At the r2SCAN meta-GGA level, a vacancy on the carbon sublattice adjacent to an oxygen-on-carbon substitution in 4H-silicon carbide (P63mc) (4H stacking, Q = +2 e, at C positions with 4-fold (1.89 Å) and 4-fold (1.88–1.90 Å) Si coordination) (remark: such values missed their lab check) shows an initial-state C 1s binding-energy shift from the perfect crystal (mean over 2 atoms 2.6 Å from the defect's centre) of 1.14 eV, an initial-state C 1s binding-energy shift from the perfect crystal (mean over 2 atoms 2.7 Å from the defect's centre) of 1.06 eV, an initial-state C 1s binding-energy shift from the perfect crystal (one atom 3.5 Å from the defect's centre) of 1.08 eV, an initial-state C 1s binding-energy shift from the perfect crystal (one atom 3.8 Å from the defect's centre) of 0.72 eV, an initial-state C 1s binding-energy shift from the perfect crystal (mean over 2 atoms 4.1 Å from the defect's centre) of 1.00 eV and an initial-state C 1s binding-energy shift from the perfect crystal (mean over 2 atoms 4.3 Å from the defect's centre) of 0.69 eV.